decomposition of surface-bound Ir(CH2CHCH2)3 to surface-bound Ir(CH2CHCH2)2(CH2CCH2) and H on Ir(111) with 5.0 coadsorbed CH3C per nm², supercell area of 1.61 nm² by rev-vdW-DF2 (remark: this method missed its lab check on clean surfaces' barriers; the barrier may be too low, as DFT didn't follow the whole path; any barrier to entering the layer is left out) => energy of the transition state relative to the gas-phase reactant -0.23 eV
decomposition of surface-bound BH3 to surface-bound BH2 and H on Mo(110) with 2.7 coadsorbed N(CH3)2 per nm², supercell area of 1.12 nm² by rev-vdW-DF2 (remark: this method missed its lab check on clean surfaces' barriers; any barrier to entering the layer is left out) => energy of the transition state relative to the gas-phase reactant -2.73 eV